Compound	Space group	System	Functional	Remark	Result
Ga$_{3}$AsSb$_{2}$ (11$\bar{2}$0)	P3m1, trigonal	t$_{film}$ = 6.4 Å	DFT (PBE)	-	mean nearest-neighbour (NN) spacing 2.587 Å; film thickness t from the outermost nuclear positions 4.948 Å; shortest nearest-neighbor distance 2.473 Å
t-Te (0001)	-	t$_{film}$ = 9.9 Å	DFT (PBE)	-	mean nearest-neighbour (NN) spacing 2.833 Å; film thickness t from the outermost nuclear positions 7.144 Å
TiNiSi$_{2}$ (100)	Pmmn, orthorhombic	t$_{film}$ = 9.6 Å	DFT (PBEsol)	-	mean nearest-neighbour (NN) spacing 2.337 Å; film thickness t from the outermost nuclear positions 8.037 Å; shortest nearest-neighbor distance 2.245 Å
ordered Ga$_{0.2}$Al$_{0.8}$Sb (100)	Imm2, orthorhombic	t$_{film}$ = 6.5 Å	DFT (r2SCAN)	-	mean nearest-neighbour (NN) spacing 2.662 Å; film thickness t from the outermost nuclear positions 4.872 Å; shortest nearest-neighbor distance 2.641 Å
CsNdTe$_{2}$ (11$\bar{2}$0)	R$\bar{3}$m, rhombohedral	t$_{film}$ = 4.6 Å	DFT (PBEsol)	not the ground state	mean nearest-neighbour (NN) spacing 3.203 Å; film thickness t from the outermost nuclear positions 2.939 Å; shortest nearest-neighbor distance 3.005 Å
EuSrAsI	R3m	(11-20) surface, 8.9 Å film	DFT (PBEsol)	-	mean nearest-neighbour (NN) spacing 3.000 Å; film thickness t from the outermost nuclear positions 6.686 Å; shortest nearest-neighbor distance 2.878 Å
SbScSeTe2	R3m	sheet, 2 layers	PBE+D3(BJ)	-	mean nearest-neighbour (NN) spacing 2.880 Å; geometric thickness (center to center of the outermost atoms) 16.77 Å; mean layer spacing 9.872 Å
Sc$_{2}$Pt$_{3}$Si$_{2}$ (010)	Pbam, orthorhombic	t$_{film}$ = 8.7 Å	DFT (PBEsol)	-	mean nearest-neighbour (NN) spacing 2.529 Å; film thickness t from the outermost nuclear positions 7.150 Å; shortest nearest-neighbor distance 2.385 Å
NbMo$_{5}$ (010)	Cmmm, orthorhombic	t$_{film}$ = 8.9 Å	DFT (PBEsol)	-	mean nearest-neighbour (NN) spacing 2.660 Å; film thickness t from the outermost nuclear positions 6.822 Å; shortest nearest-neighbor distance 2.639 Å
MgGeN2	P3m1	(11-20) surface, 6.5 Å film	DFT (PBE)	-	mean nearest-neighbour (NN) spacing 1.871 Å; film thickness t from the outermost nuclear positions 5.282 Å; shortest nearest-neighbor distance 1.757 Å
ordered W$_{0.4}$Mo$_{0.6}$ (100)	C2/m, monoclinic	t$_{film}$ = 19.2 Å	DFT (PBEsol)	-	mean nearest-neighbour (NN) spacing 2.646 Å; film thickness t from the outermost nuclear positions 17.61 Å; shortest nearest-neighbor distance 2.507 Å
PtPdTe4	P21/c	(010) surface, 13.5 Å film	DFT (PBEsol)	-	mean nearest-neighbour (NN) spacing 2.687 Å; film thickness t from the outermost nuclear positions 11.71 Å; shortest nearest-neighbor distance 2.653 Å